Simulation summary

At the RPBE ΔSCF on r2SCAN+rVV10 geometries level, a C atom (in C3H9Si; bonded to 3 H and Si, and to Ta of the surface; one of 2 alike) of reacted SiHMe3 (split into C3H9Si (on Ta) and H (on Ta)) on clean (110) surface of tantalum (adsorbate coverage of 0.81 per nm²) (remark: its lab check passed, but had no case like this; other products may be lower) shows a C 1s binding energy (referenced to the Fermi level, calibrated to one measured line) of 283.94 eV. According to LAK on r2SCAN geometries, an O atom (bonded to 1 In and 2 Ga; 3.77 Å from the defect) at an O vacancy holding one H (charge -1; as H on metal; the missing O was bonded to 1 In and 2 Ga; nearest metals Ga at 1.6 Å, Ga at 2.0 Å, In at 2.2 Å, Ga at 3.3 Å and Ga at 3.3 Å) in amorphous InGaO_x (In/Ga = 1/5) (remark: such values missed their lab check; a learned potential made the glass; metals trap two of the electrons, and in HSE06 such forms are almost never as stable as charge +1) has a ¹⁷O quadrupole coupling constant (C_Q) of 4.32 MHz.